Calculated properties

Q: What does SevenNet-l3i5 (machine-learned potential) give for Pb₂Sb₂O₅ in P-3m1 (remark: doubtful: it includes the strain energy of another functional's geometry)?
A: The enthalpy of formation is -0.90 eV atom⁻¹.

Task: estimate the RPBE result for rutile TiO₂.
Answer: calculated band gap 1.94 eV
Experimentally, TiO2 (P42/mnm) has a band gap of 3.02 eV (rutile).